{"compound": "famatinite-type Cu3AsSe4", "system": "structure optimized with r2SCAN", "method": "HSE06", "remark": "its Fermi surface is small, so slight doping could change this greatly", "ρλ along the a axis at constant λ [×10⁻¹⁶ Ω m²]": 339, "(ρ₀λ)_c, constant mean free path [×10⁻¹⁶ Ω m²]": 358, "ρλ product (constant mean free path, from the direction-averaged conductivity) [×10⁻¹⁶ Ω m²]": 345}
{"compound": "short-circuited IrO2(101)/wz-AlN(0001)/IrO2(101) heterostructure with each electrode terminated by its O plane", "system": "single polar domain, 8 cation layers thick, IrO2 (rutile structure) strained to the film's in-plane lattice", "method": "TASK on r2SCAN+rVV10 geometries", "remark": "the same calculation in r2SCAN+rVV10 missed its lab check; an electrode reconstructed; an interface reacted; includes any change in the interface's bonding", "change in the interfacial barrier EC − EF on ferroelectric switching (P away from minus toward the electrode) [eV]": 0.42}
{"compound": "reaction Ru(C6H6)(chd)* → Ru(cyclo[CCHCHCHCHCH])(chd)* + H* on Ru(0001) precovered with 5.0 O per nm²", "system": "1.59 nm² cell, chd: 1,3-cyclohexadiene", "method": "r2SCAN+rVV10//rev-vdW-DF2", "remark": "the same calculation in rev-vdW-DF2 missed its lab check on clean surfaces' barriers", "reaction barrier measured from the adsorbed reactant [eV]": 0.63, "coverage-induced shift of the transition-state energy from its clean-surface value, both relative to the gas phase [eV]": 0.04}
{"compound": "bare Mo(110) surface", "system": "N atom (in C2H6N; bonded to 2 C, and to 2 Mo of the surface) of the adsorbed product of the step Ti(NMe2)4 → Ti(NMe2)3* + NMe2*, adsorbate coverage of 0.89 per nm²", "method": "r2SCAN+rVV10", "remark": "the product may have lower forms", "shortest N-C bond distance [Å]": 1.46, "longest N–C bond length [Å]": 1.47, "shortest N–Mo_surf bond distance [Å]": 2.20, "d_max(N–Mo) to the surface [Å]": 2.24, "height h above the top non-H atom of the adsorbate-free slab [Å]": 1.9}
{"compound": "gas-phase dissociative electron attachment e⁻ + CrO2HEt → Cr(O)HEt⁻ + O", "method": "B2GP-PLYP-D3(BJ)//ωB97X-D3(BJ)", "remark": "not checked against measurements; the double hybrid and the other functionals disagree", "thermodynamic threshold energy at 0 K [eV]": 5.22}
{"compound": "CuAu-ordered Ga0.5Al0.5As", "space_group": "P-4m2, no. 115", "system": "potassium at an interstitial site (K_i), ordered alloy, elemental reference states for all atomic chemical potentials", "method": "HSE06", "remark": "a lower state may be missing; not checked against measurements", "ΔHf (EF = E_VBM + Eg/2) [eV]": 2.77, "thermodynamically stable charge state at EF = E_VBM + Eg/2 [e]": 1, "ΔEf(q = +1) with the Fermi energy at the VBM [eV]": 1.84}
{"compound": "an extra Ru atom in amorphous SiBCN with 8% H", "system": "charge +2, Fermi level at mid-gap, mean over cells' lowest sites", "method": "PBEsol on r2SCAN geometries", "remark": "not checked against measurements; the glass is a bond-switching model; the guest binds to a flaw of the glass in some cells; the glass settled further in some cells", "solution energy relative to bulk Ru [eV]": 2.23, "solution energy relative to a free Ru atom [eV]": -5.54}
{"compound": "BaMgSi", "space_group": "P4/nmm, no. 129", "system": "structure optimized with r2SCAN", "method": "HSE06 + Boltzmann transport with a constant relaxation time", "remark": "the same calculation in r2SCAN missed its lab check on Hall coefficients for a constant mean free path; its Fermi surface is small, so slight doping could change this greatly; the mean Hall coefficient's sign depends on the scattering that is assumed; so anisotropic that a polycrystal's value can lie far from the mean", "ordinary low-field Hall coefficient RH for B ∥ a at 295 K (negative for electrons) [×10⁻¹⁰ m³/C]": -39.0, "ordinary part of the weak-field Hall coefficient at 295 K for H//c (RH < 0 if electron-like) [×10⁻¹⁰ m³/C]": -57.9, "ordinary Hall coefficient R0 in the weak-field limit at 295 K, averaged over directions (negative for electron-like carriers) [×10⁻¹⁰ m³/C]": -45.3}
{"compound": "isolated system of one neutral nitrogen atom and one neutral bromine atom", "system": "lowest-energy state found, classical scattering from the repulsive branch, as a function of c.m. collision energy", "method": "scalar-relativistic MP2", "remark": "not checked against measurements; less sure, as one determinant describes the pair poorly", "σMT(E = 1000 eV) [Å²]": 0.669, "σMT(E = 3000 eV) [Å²]": 0.292}
{"compound": "H⁺ bound to O at the 180° (010) domain wall in orthorhombic Pca2_1 HfO2", "system": "+1 charge state, 4-coordinated O site, defect position (0.25, 0.25, 0.25) in the nonpolar parent cell, 1 defect/53 Å² of wall, tetragonal mode changing sign across the wall with polar layers in register, local Pbca structure", "method": "r2SCAN+rVV10", "remark": "not checked against measurements; the proton changes its anion as the wall passes; a lower form on the path isn't counted; uncorrected for its images' field, which can attract the wall", "domain-wall binding energy of the defect (positive = bound) [eV]": 0.241}
{"compound": "hydroxyl-terminated α-Al2O3(0001), 15.3 bridging OH per nm²", "system": "reaction O-H* + O-SiH2(NHtBu)* → (O)2SiH2* + tBuNH2 (later ligand exchange; following O-H* + SiH2(NHtBu)2 → O-SiH2(NHtBu)* + tBuNH2; the grafted Si is bonded to one O of the surface), in-plane supercell area 1.37 nm²", "method": "ωB97M-V//r2SCAN+rVV10", "remark": "not checked against measurements; the by-product is still bonded", "ΔE_rxn (adsorbed products, before desorption) [eV]": 0.62}
{"compound": "alpha-quartz SiO2", "space_group": "P3221, no. 154", "system": "boron replacing silicon neighboring sulfur replacing oxygen (B_Si–S_O), charge -1, C1 symmetry, local vibrational mode: the 2nd highest of 2, in a phonon gap", "method": "PBEsol at r2SCAN's lattice", "remark": "its lab check passed, but had no case like this; may lie within the host's longitudinal optical band", "harmonic vibrational wavenumber [cm^-1]": 895}
{"compound": "EtCOOH adsorbed on hydroxylated monoclinic HfO2(-111), with 2.3 terminal OH and 2.3 bridging OH per nm²", "system": "adsorbed without dissociation, 0.76/nm²", "method": "RPBE-D3//r2SCAN+rVV10", "remark": "not checked against measurements; at best metastable, as a reacted form is lower in r2SCAN+rVV10", "adsorption energy (negative if bound) [eV]": -1.32}
{"compound": "interstitial O2 in a-InGaZnO with In:Ga:Zn = 4:1:1", "system": "relative to O2 gas with EF at the conduction band minimum, for a void-adjacent site whose q = 0 configuration is triplet O2 with neither O metal-bound", "method": "r2SCAN", "remark": "a learned potential made the glass; not checked against measurements, and a related check on crystals missed; without dispersion; one site in one model", "energy of formation for charge state 0 [eV]": 0.80, "energy of formation for charge state -1 [eV]": 0.52, "energy of formation for charge state -2 [eV]": -0.01}
{"compound": "amorphous 2:2:1 indium-gallium-zinc oxide", "system": "O atom (bonded to 2 Ga and 1 Zn at 1.83 to 1.93 Å), defect-free quenched configuration #2", "method": "HSE06 on r2SCAN geometries", "remark": "such values missed their lab check; a learned potential made the glass", "¹⁷O quadrupole coupling constant (C_Q) [MHz]": 5.43}
{"compound": "a-InGaZnO4 (cooling rate 270 K/ps)", "system": "Zn atom (neighbours O at 1.95, 2.04 and 2.05 Å; H at 1.61 Å; nearest metal Zn at 2.75 Å; 1.61 Å from the defect) at an O vacancy holding two H (charge 0; as two H on metals; the missing O was bonded to 3 Zn; nearest metals Zn at 1.6 Å, Zn at 2.1 Å, Zn at 2.3 Å, Zn at 3.1 Å and In at 3.7 Å)", "method": "LAK on r2SCAN geometries", "remark": "such values missed their lab check; a learned potential made the glass; the sign means little, as η is near 1", "C_Q(⁶⁷Zn) [MHz]": 13.6, "quadrupolar asymmetry": 0.97}